First-principles data

I-42d CuGaSe2(103) on I-42d AgGaS2(103), fit 2 by r²SCAN+rVV10 (remark: not checked against measurements) → barrier height for holes going from CuGaSe2 to AgGaS2 0.86 eV, barrier height for electrons going from AgGaS2 to CuGaSe2 -0.14 eV